Simulation summary

bare RuAl(110), surface Ru atom (bonded to 6 Al and 4 Ru, and to 2 C and Co of the adsorbate; 0.2 Å above the adsorbate-free surface's top heavy atom) beside intact adsorbed dicobalt hexacarbonyl tert-butylacetylene, coverage 1.00 per nm² / r2SCAN+rVV10 (remark: at best metastable, as a reacted form is lower) / minimum bond distance r_min(Ru–Al): 2.59 Å / length of the longest ruthenium–aluminum bond: 2.74 Å / minimum Ru–Ru bond length: 2.91 Å / longest Ru-Ru bond distance: 3.12 Å / closest Ru–C contact distance to the adsorbate: 2.06 Å / maximum Ru–C bond distance to the adsorbate: 2.10 Å